DFT results

We ran GLLB-SC on an isolated sheet of molybdenum ditelluride (180°-twisted bilayer, Te-on-Te stacking) and found that its theoretical minimum direct band gap is 1.550 eV.
We ran rSCAN on an isolated sheet of bismuth telluride and found that its theoretical minimum direct band gap is 1.482 eV.
When a sheet of CdCl2 (two layers, parallel, Cl over Cd) is calculated with r2SCAN+D3(BJ), the theoretical minimum direct band gap is 4.455 eV.
We ran PBE+D3 on an isolated sheet of ordered In0.5Ga0.5Se (180°-twisted bilayer with Se in the hollow position) and found that its theoretical minimum direct band gap is 1.053 eV.